According to r2SCAN+rVV10, the reaction F* + H* → HF(g) (recombinative desorption) at facing atoms of two dimer rows (Ge-F and Sn-H) on 2×1-reconstructed Ge(001), otherwise H-terminated (2.56 nm² cell) (remark: this method missed its lab check on barriers; a state with two lone dangling bonds may have a lower, spin-polarized form) has an activation barrier of 1.84 eV, a reverse barrier (from the adsorbed products) of 0.40 eV and an overall barrier (largest rise from any state to a later one, desorption included) of 1.84 eV.
According to ωB97X-D3(BJ), the prereaction complex for the ligand exchange WCl5(g) + Ga(CH3)3(g) → W(CH3)Cl4(g) + Ga(CH3)2Cl(g) (doublet) has a Ga-Cl distance (bond that the reaction forms) of 2.73 Å and a Ga-Cl Mayer bond order (bond that the reaction forms) of 0.15.
At the hybrid DFT (HSE06) level, C on Si's site with added H near the interface of SiO2 on 4H-SiC(11-20) (2.3 Å into the 4H-SiC from interface 1) (remark: one site in one model) shows a net spin moment (charge state -1) of 0.00 μB.
At the PBE0-D3(BJ)/SMD//B3LYP-D4 level, the aqueous cleavage of the Zr-O bond of Zr(OH)2F-OZr(OH)3 (a cluster model of ZrO2) by HF2⁻ (3 further explicit waters, etchant at 1 mol/L, an alternative to the lowest path found, a path on which the metal first binds the new group) (remark: this method missed its lab check; the metal has fewer neighbors than in many solids, so may react far more easily than its film; the metal may hold too few waters; ωB97M-V's barriers on metals are below measured ones; forms with a further bridge, which can be much lower, were left out) shows a Gibbs energy barrier at 25 °C (largest rise from the reactants or any minimum reached first) of 51.3 kJ/mol.
According to r2SCAN+rVV10, the reaction AlCl3(g) + NH2* → NH(AlCl2)* + HCl(g) (exchange with a surface group; the two bonds swap partners) at a surface In atom on otherwise clean InN(10-10) (a neighbouring N bears H, 1.61 nm² cell) (remark: not checked against measurements; a higher saddle may lie on the way; other bonds change too; the surface rearranged as it relaxed) has an activation barrier (from an intermediate) of 2.07 eV, a transition-state energy (relative to the separated reactants) of -2.29 eV, a reverse barrier (from an intermediate) of 1.93 eV and an overall barrier (largest rise from any state to a later one, desorption included) of 2.82 eV.
At the B3LYP-D4/C-PCM level, the first transition state in the aqueous cleavage of the Si-H bond of Si(OSiH3)2(SiH3)-H (a cluster model of silicon's native oxide) by OH⁻ with N(CH3)4⁺ (3 further explicit waters, etchant at 1 mol/L, its parts already together, associative path; at this point: Si-O forms and H transfer) shows a Si-H distance (bond to the leaving group) of 1.477 Å, a magnitude of the imaginary frequency of 742 cm-1, a Si-O distance (forming bond) of 2.645 Å and an angle between the forming bond and the bond to the leaving group of 71 degrees.
According to RPBE on r2SCAN geometries, the point defect Sc_Au in cubic AuAl2 (No. 225) (remark: not checked against measurements) has a solution energy (against bulk Sc and bulk Au) of 2.91 eV.
According to r2SCAN ΔSCF on r2SCAN+rVV10 geometries, a C atom (bonded to 3 H and C; one of 2 alike) of intact adsorbed acetylacetone (enol) on amorphous Al2O3 with a surface fluorine density of 7.2 nm⁻² (coverage 0.90 per nm²) (remark: not checked against measurements; one small patch, and a learned potential made the glass; the surface is metastable, as it has a lower form) has a core-level C 1s binding-energy shift (relative to C bonded to 3 H and C in gaseous Hacac, a mean over 2 such atoms) of 0.54 eV, an initial-state part of the C 1s shift (relative to C bonded to 3 H and C in gaseous Hacac, a mean over 2 such atoms) of 1.31 eV and a final-state (screening) part of the C 1s shift (relative to C bonded to 3 H and C in gaseous Hacac, a mean over 2 such atoms) of -0.77 eV.
According to BEEF-vdW on rescaled rev-vdW-DF2 geometries, substitutional W on the Si site 4.6 Å below the Si/Ti-terminated C54-TiSi2(131) surface (axes a < b < c) (remark: the same calculation in rev-vdW-DF2 missed its lab check on pure metals) has a substitution energy (W taken from solid W, Si returned to solid Si) of 2.03 eV.
At the r2SCAN+rVV10 level, a C atom (in C12H33N4Zr; bonded to 2 H, N and C; one of 4 alike) of reacted Zr(NEtMe)4 (turned into C12H33N4Zr (with H from the slab, on Ga and O)) on amorphous InGaZnO4 with 6.9 OH per nm² (coverage 0.43 per nm²) (remark: one small patch, and a learned potential made the glass; the surface is metastable, as it has a lower form; other products may be lower) shows a shortest bond length C-H of 1.09 Å, a longest bond length C-H of 1.11 Å, a bond length C-N of 1.45 Å, a bond length C-C of 1.53 Å and a height above the adsorbate-free surface's top heavy atom of 4.1 Å.
According to HSE06 + one-dimensional multiphonon theory, Hf_Al-V_N in wurtzite AlN (net spin 1 μB at charge +3 and 0 μB at charge +2) (remark: the pair isn't bound at some charges; the repulsion is overstated; such values missed their lab check badly, and real capture can be far faster) has a direct multiphonon capture cross-section at 300 K (hole capture at charge +2) of 5.7e-22 cm², a direct multiphonon capture cross-section at 150 K (hole capture at charge +2) of 5.3e-24 cm², a direct multiphonon capture cross-section at 450 K (hole capture at charge +2) of 5.3e-21 cm², a direct multiphonon capture coefficient at 300 K (hole capture at charge +2) of 5.3e-15 cm³/s and an activation energy of the capture cross-section near 300 K (hole capture at charge +2) of 0.16 eV.
At the r2SCAN-D4//ωB97X-D3(BJ) level, the gas-phase dissociative ionization e⁻ + Co(acac)(CO) → Co(acac) + CO⁺ + 2 e⁻ (acac: acetylacetonato) (remark: not checked against measurements) shows a thermochemical threshold energy at 0 K of 16.17 eV.